DFT results

## gas-phase reaction WO2(NMe2)2 → WO2H(NMe2) + MeN=CH2
ωB97M(2)//PBE0-D3(BJ) results
remark: not checked against measurements
reaction enthalpy at 298 K: 174.0 kJ/mol

## amorphous In-Ga-Zn oxide (In:Ga:Zn = 5:1:6), O atom (neighbours In at 2.02 Å (which has 5 O), In at 2.19 Å (6 O), In at 2.20 Å (7 O); 2.93 Å from the defect) at an O vacancy (charge +2; the missing O was bonded to 1 In and 3 Zn; nearest metals Zn at 1.8 Å, Zn at 2.4 Å, Zn at 2.5 Å, Zn at 2.9 Å and In at 3.2 Å)
HSE06 on r2SCAN geometries results
remark: such values missed their lab check; a learned potential made the glass
quadrupole coupling C_Q of ¹⁷O: 5.99 MHz
field-gradient asymmetry η: 0.57

## surface reaction Si(CH3)(OH)_ads → CH3_ads + SiOH_ads over Mo(110)
r2SCAN+rVV10//rev-vdW-DF2 results
remark: the same calculation in rev-vdW-DF2 missed its lab check
activation barrier from the adsorbed reactant: 0.57 eV

## Ce-doped polar orthorhombic HfO2 (Pca2₁) with Ce on 6.25% of cation sites, clamped to the polar phase's (001) plane at +2% biaxial strain, in its own lowest orientation, one quasi-random Hf30Ce2O64 cell
HSE06 on r2SCAN+rVV10 geometries results
remark: not checked against measurements
calculated band gap (counting any defect levels): 3.93 eV

## Mg and Ti co-doped wurtzite GaN (12.5% and 12.5% of cation sites, respectively), stress-free, one quasi-random Ga36Mg6Ti6N48 cell, single domain
hybrid DFT (HSE06) results
remark: the same calculation in r2SCAN+rVV10 missed its lab check
piezoelectric constant d33: 4.7 pm/V
piezoelectric constant d31: -2.0 pm/V
piezoelectric constant d15: -2.5 pm/V
piezoelectric constant d33,f of a clamped film (along c): 3.35 pm/V

## baddeleyite (zirconium(IV) oxide), hydrogen–fluorine complex (H_{i}–F_{i}), charge +1, spin 1/2, about C1 symmetry, nucleus: O with 1 F at 2.14 Å, 3 Zr at 2.19 to 2.23 Å and 1 O at 2.25 Å, with the most spin
r2SCAN on HSE06 geometries results
quadrupole coupling eQVzz/h of ¹⁷O: -10.7 MHz
net spin on the atom (in its Voronoi cell): 0.682 electrons

## 4H-carborundum (No. 186), carbon vacancy defect (v_{C}), 4H polytype, charge -2, on the C site with 4 Si at 1.89 Å, atom: Si with 3 C at 1.90 to 1.97 Å and 1 Si at 2.46 Å, 1.9 Å from the defect
r2SCAN ΔSCF results
remark: such values missed their lab check; the frozen core may make Si's shifts 10 to 20% too large
core-level Si 2p binding-energy shift (relative to the same site in the perfect crystal): -1.73 eV
core-level Si 2p binding-energy shift (relative to the mean over Si's sites in the perfect crystal): -1.71 eV
initial-state part of the Si 2p shift (relative to the same site in the perfect crystal): -1.37 eV
final-state (screening) part of the Si 2p shift (relative to the same site in the perfect crystal): -0.36 eV

## gaseous Ge(OEt), name: ethoxogermanium
ωB97M-V//ωB97X-D3(BJ) results
Ge 4p share of the orbital emptied by vertical ionization: 92 %
root-mean-square radius of the orbital emptied by vertical ionization: 1.7 Å

## clean TiN(100) surface, reaction Mo(NtBu)2(NMe2)2 → Mo(NtBu)2(NMe2)* + NMe2* (Mo(NtBu)2(NMe2)2 = bis(tert-butylimido)bis(dimethylamido)molybdenum) at a full inhibitor layer of trimethoxy(propyl)silane (bound by Si(nPr)(OMe)3 → SiC5H13O2* + CH3O*; 1.7 per nm²), 1.78 nm² cell, gas at 10 Pa
transition-state theory on r2SCAN+rVV10 results
remark: not checked against measurements; a product has no bond to the surface, and might desorb; its electronic state is in doubt; the product can fall back, so it assumes a further step that takes 1 s; with estimated vibrations
log10 of the net rate per site in s⁻¹, ignoring competing reactions (150 °C): -23.6
log10 of the net rate per site in s⁻¹, ignoring competing reactions (250 °C): -21.1
log10 of the net rate per site in s⁻¹, ignoring competing reactions (350 °C): -20.6

## H2Se adsorbed on the clean Rh(111) surface, coverage 1.01 per nm², reacted: split into Se (on Rh) and 2 × H (on Rh), 2 Se-H bonds opened
RPBE results
remark: the same calculation in r2SCAN+rVV10 missed its lab check; other products may be lower
reactive adsorption energy from the gas (negative if exothermic): -2.97 eV

## Al3Li (No. 221), aluminum on the lithium site (Al_{Li})
PBEsol + dilute-defect thermodynamics with r2SCAN vibrations results
remark: not checked against measurements
log10 of the equilibrium concentration per lattice site at 400 °C (stoichiometric crystal): -2.1
log10 of the equilibrium concentration per lattice site at 400 °C (0.2 at.% excess Al): -2.0
log10 of the equilibrium concentration per lattice site at 400 °C (0.2 at.% excess Li): -2.1

## bare WC(0001), ending in W, reaction MoCl5 → MoCl4* + Cl* at a full inhibitor layer of aniline (bound by aniline → C6H6N* + ½ H2; 3.4 per nm²), 0.88 nm² cell, gas at 10 Pa
transition-state theory on r2SCAN+rVV10 results
remark: not checked against measurements; each molecule is taken to wait as the bound ion; from a constrained structure, not a true saddle; the top may be a constrained point on the way into the layer; with estimated vibrations
log10 of the reaction probability per collision (400 °C): 0.0